{"formula": "baddeleyite-type HfO2", "case": "strontium incorporated on the hafnium sublattice adjacent to nitrogen incorporated on the oxygen sublattice, charge +2, at a 3-fold site of O, C1 symmetry, local vibrational mode: the highest of 2, mainly a stretch of O-N", "xc": "r²SCAN", "remark": "its lab check passed, but had no case like this", "isotopic shift in harmonic frequency on replacing the defect's ¹⁴N with ¹⁵N [cm^-1]": -22.6, "¹⁶O → ¹⁸O isotope shift of the harmonic frequency for an O atom 1.34 Å from the defect N atom [cm^-1]": -19.4}
{"formula": "[MoO3F2(H2O)]2− in water", "case": "distorted octahedron, spin multiplicity 1", "xc": "ωB97M-V/SMD//B3LYP-D4 with no outer waters", "highest occupied molecular orbital (HOMO) energy [eV]": -9.581, "energy of the lowest unoccupied molecular orbital (which may be diffuse) [eV]": 0.965, "continuum solvation free energy ΔG_solv [kJ mol⁻¹]": -938.0, "electric dipole moment μ (centre-of-mass origin) [D]": 6.00}
{"formula": "bare Mo(110)", "case": "reaction C5HF6O2* + H2 → Hhfac + H* at a full inhibitor layer of hexafluoroacetylacetone (enol) (bound by Hhfac → C5HO2F6* + ½ H2; 2.6 per nm²), 1.54 nm² cell, gas at 10 Pa", "xc": "transition-state theory on optB88-vdW//r²SCAN+rVV10", "remark": "r2SCAN+rVV10 missed its lab check on layers' densities and losses", "Arrhenius activation energy at 250 °C, relative to the adsorbed state [eV]": 1.28, "log10[k(250 °C)/s⁻¹] for the adsorbed precursor state reacting": 0.0, "log10 of the back-reaction rate constant in s⁻¹ at 250 °C": 5.0, "Arrhenius activation energy for desorption of the gaseous product at 250 °C [eV]": 2.73, "log10 of the desorption rate constant of the gaseous product in s⁻¹ at 250 °C": -5.4, "log10 of the fraction of impinging molecules that react at 250 °C": -23.3}
{"formula": "Si-terminated bare CoSi2(111) surface (outermost trilayer Si-Co-Si)", "case": "Al atom (in C2H5Al; bonded to C, and to 3 Si and 3 Co of the surface) of reacted AlEt3 (split into C2H5Al (on Co and Si) and 2 × C2H5 (on Si)), surface coverage 0.91 nm⁻²", "xc": "PBEsol ΔSCF on r²SCAN+rVV10 geometries", "remark": "its lab check passed, but had no case like this; its calibration, in a metal, may not carry over; other products may be lower", "BE(Al 2p3/2) relative to the Fermi edge with single-line experimental calibration [eV]": 72.58}